Computed values

[HSE06 on r2SCAN geometries] low-density a-InGaZnO4 (ρ = 4.75 g/cm³), O atom (bonded to 1 In, 1 Ga and 1 Zn; 1.97 Å from the defect) at interstitial H (charge -1; as a hydroxyl; nearest metals In at 2.6 Å, Zn at 2.7 Å, In at 2.7 Å, Ga at 3.0 Å and Ga at 3.1 Å) (remark: such values missed their lab check; a learned potential made the glass; metals trap two of the electrons, and in HSE06 such forms are almost never as stable as charge +1): ¹⁷O quadrupolar coupling constant C_Q = 5.01 MHz